Within r2SCAN, AlAs5Ga4 (I-4m2) is found to have a G of 47 GPa and a Young's modulus of elasticity of 117 GPa.
Within PBEsol+DMFT at 600 K, paramagnetic, Mo2O7Y2 (Fd-3m) (double counting: following, bands: pbesol, kelvin: 600) is found to have a DMFT band gap in the paramagnetic phase of 0.0 eV, a DMFT mass renormalization of 4.62, a Sommerfeld coefficient γ per formula unit from DMFT of 121.7 mJ/(mol K²), a largest long-lived local moment along one axis in paramagnetic DMFT of 1.69 Bohr magnetons and a maximum DMFT instantaneous local moment √⟨m_z²⟩ of 2.15 Bohr magnetons.